Calculated properties

WMo8 (space group I4/mmm)
functional: DFT (r2SCAN)
enthalpy of formation: 0.00 eV atom⁻¹

Al2SeTh2 (space group No. 166)
functional: r2SCAN+rVV10
d_NN(Al–Al): 2.47 Å
nearest-neighbour bond length d(Th–Se): 3.08 Å

ErGe2Ir (space group No. 71)
functional: DFT (r2SCAN)
second-order elastic constant C11: 214 GPa
second-order elastic constant C12: 64.0 GPa
second-order elastic constant C13: 115 GPa
second-order elastic constant C22: 285 GPa
second-order elastic constant C23: 92.8 GPa
second-order elastic constant C33: 205 GPa

Sc4ZrCu (space group P4/mmm)
functional: DFT (r2SCAN)
average Sc Bader charge: 0.92 e
average Zr Bader charge: -1.56 e
average Cu Bader charge: -2.14 e

La3P2Te (space group No. 71)
functional: r2SCAN+rVV10
calculated band gap including spin-orbit coupling: 0.00 eV

CaAlSiO4F (space group C2/c)
functional: DFT (r2SCAN)
Pugh's ductility index (B/G): 1.69
speed of longitudinal sound waves: 8.54 km s⁻¹
transverse sound velocity: 4.91 km s⁻¹
mean sound velocity v_m: 5.45 km s⁻¹
Θ_D: 735 K
glass limit of κ_lat: 2.1 W/(m K)

CoLi3MnO6 (space group No. 5)
functional: r2SCAN+U shifted to the HSE06 gap
long-wavelength refractive index: 2.63
optical permittivity ε_opt: 6.93
refractive index at 589 nm: 3.23
long-wavelength birefringence: 0.396
optical birefringence at 589 nm: 0.895
direct absorption edge (α = 1 μm⁻¹): 1.81 eV

Al3La2Pd4Sc (space group No. 115)
functional: DFT (r2SCAN)
DOS at E_F: 0.65 per eV per atom

AlCuSTe (space group No. 9)
functional: hybrid DFT (HSE06)
calculated energy gap: 2.49 eV

CaSc2S4 (space group Cmcm)
functional: DFT (r2SCAN)
enthalpy of formation: -2.27 eV atom⁻¹

GaS4Y6 (space group No. 63)
functional: hybrid DFT (HSE06)
calculated energy gap: 0.00 eV

Ni6SnTi (space group No. 123)
functional: DFT (r2SCAN)
atomic volume: 12.0 Å³ per atom